Compound  Method  Remark  E$_m$(W_Mo–V_Mo) along [33-1] [eV]  Activation energy for migration of the W interstitial or interstitialcy along [1-10] [eV]  Activation energy for migration of the W interstitial or interstitialcy along [33-1] [eV]
W diffusion along the Σ19 (116)[1-10] symmetric tilt grain boundary in bcc Mo  r²SCAN  this method missed its lab check  2.28  1.12  3.00